1. hexagonal FeTe (P63/mmc): revTPSS (remark: doubtful: it includes the strain energy of another functional's geometry) formation energy 0.05 eV/atom
2. Cr1 O6 W1 (P2_1, no. 4): PBEsol formation energy -1.87 eV/atom
3. Cu1 K1 N2 V1 (P-4m2, no. 115): LDA (remark: doubtful: it includes the strain energy of another functional's geometry) formation energy -0.54 eV/atom
4. Ca1 In1 La1 O4 (I4mm, no. 107): PBE formation energy -2.43 eV/atom
5. Hf1 O6 Si1 Zn2 (P2_1/c, no. 14): r²SCAN formation energy -2.61 eV/atom
6. Ta3Mn3Sn2 (P-6m2): AM05 formation energy 0.12 eV/atom
7. Mo1 P3 Ta1 W1 (P-6m2, no. 187), ordering with P-6m2 symmetry, 14% of pairs unlike: SevenNet-l3i5 (machine-learned potential) formation energy -0.75 eV/atom
8. PbSiCSn (P3m1): PBEsol (remark: doubtful: it includes the strain energy of another functional's geometry) formation energy 0.41 eV/atom
9. Ag1 Cu3 Ta2 (P3m1, no. 156): optB86b-vdW formation energy 0.23 eV/atom
10. B1 Si2 Ti6 (P-62m, no. 189): revPBE (remark: doubtful: it includes the strain energy of another functional's geometry) formation energy -0.65 eV/atom
11. Sn1 Te4 Ti1 (P3m1, no. 156): LAK (remark: doubtful: it includes the strain energy of another functional's geometry) formation energy -0.24 eV/atom
12. Hf1 O5 W1 (I4mm, no. 107): LDA formation energy -2.88 eV/atom